First-principles data

compound  symmetry  system  theory  remark  result
Si(100)-(2×1) surface made up of H–Si–Si–OH dimers with all OH groups on one side of the row  -  band of the Si-O stretch of OH bonded to Si (one mode per cell) at the reacting site after the step O-H* + Hf(NEtMe)4 → O-Hf(NEtMe)3* + HNEtMe, slab model with a cell area of 1.2 nm²  r2SCAN+rVV10  the product may have lower forms  wave number (harmonic) 856 cm-1; harmonic frequency of the deuterated isotopologue (D replacing H) 857 cm-1
a-SiO2 terminated by OH at an areal density of 4.1 nm⁻²  -  band of the Si-C stretch of CH3 bonded to Si (mixed with the skeletal bend at Si bonded to C, two N and O; one mode per cell) at the reacting site after the step O-H* + SiMe2(NMe2)2 → O-SiMe(NMe2)2* + CH4, slab model with a cell area of 1.5 nm²  r2SCAN+rVV10  such values missed their lab check in r2SCAN+rVV10; one small patch, and a learned potential made the glass; the product may have lower forms  wave number (harmonic) 769 cm-1; harmonic frequency of the deuterated isotopologue (D replacing H) 715 cm-1
a-Al2O3 terminated by OH at an areal density of 7.2 nm⁻²  -  band of the Al-O stretch of OH bonded to Al (mixed with the bend of OH bonded to Al; motion of the slab's own bonds; the 2nd highest in wavenumber of 3 such; one mode per cell), slab model with a cell area of 1.1 nm²  r2SCAN+rVV10  such values missed their lab check in r2SCAN+rVV10; one small patch, and a learned potential made the glass  wave number (harmonic) 785 cm-1
GaN(0001), with three Cl for every four top Ga atoms  -  band of the Ga-Cl stretch of Cl bonded to Ga (mixed with the motion of the slab's own bonds; 3 modes per cell), slab model with a cell area of 1.0 nm²  DFT (PBEsol)  the slab has an unscreened polarization field; less sure, as it couples to atoms that were held  intensity-weighted average harmonic wavenumber 395 cm-1
β-Si3N4(0001) with 6.0 NH2 and 6.0 NH per nm²  -  band of the bend of NH bonded to two Si (one mode per cell) at the reacting site after the step N-MoF5* + N2H4 → N-MoF4(NHNH2)* + HF (earlier: MoF6 binds at N-H and loses F as HF; one surface proton had also moved), 1.5 nm² cell  DFT (PBEsol)  such values missed their lab check in r2SCAN+rVV10; the product may have lower forms  wave number (harmonic) 1127 cm-1
hydroxylated m-HfO2(-111) with 2.3 terminal and 2.3 bridging OH groups per nm²  -  band of the Mo-C stretch of C bonded to Mo and O (one mode per cell) at the reacting site after the step Mo(CO)6 → Mo(CO)5* + CO, slab model with a cell area of 1.3 nm²  DFT (PBEsol)  such values missed their lab check in r2SCAN+rVV10; the product may have lower forms  wave number (harmonic) 490 cm-1
(10-10) surface of AlN with one NH2 group bonded to each outermost aluminum and one hydrogen atom to each outermost nitrogen  -  band of the wag of NH2 bonded to Al (mixed with the torsion of NH2 bonded to Al; 5 modes per cell) at the reacting site before the step N-H* + HfCl4 → N-HfCl3* + HCl, slab model with a cell area of 0.9 nm²  HSE06-D3(BJ)  less sure, as it couples to atoms that were held  intensity-weighted average harmonic wavenumber 627 cm-1
4H-SiC  P63mc  B on C's site next to interstitial C, 4H polytype, charge -1, Cs symmetry, local vibrational mode: the 3rd highest of 3 found about its light atoms, in a phonon gap  HSE06 at r2SCAN's lattice  its lab check passed, but had no case like this  wave number within the harmonic approximation 655 cm-1